DFT results

PBEsol on HSE06 geometries run on SiO2 on 4H-SiC(1-100), O vacancy (charge +2; 0.3 Å into the amorphous SiO2 from the interface; nearest its centre are Si at 2.0 Å, Si at 2.7 Å and O at 2.7 Å) in a stack (remark: atoms' shifts narrowly missed their lab check; one small model of the interface) finished: C 1s ΔBE due to the defect (initial state, single atom, r = 3.0 Å from the defect centre) = 1.28 eV, O 1s ΔBE due to the defect (initial state, single atom, r = 3.1 Å from the defect centre) = 0.85 eV, defect-induced O 1s core-level binding energy shift (initial-state approximation, mean of 2 atoms at 3.2 Å from the defect centre) = 1.06 eV, Si 2p ΔBE due to the defect (initial state, single atom, r = 3.2 Å from the defect centre) = 1.21 eV, O 1s ΔBE due to the defect (initial state, single atom, r = 3.4 Å from the defect centre) = 0.86 eV, defect-induced ΔEB(Si 2p) (initial state, one atom 3.4 Å from the defect center, lower of 2 distinct values there) = 0.87 eV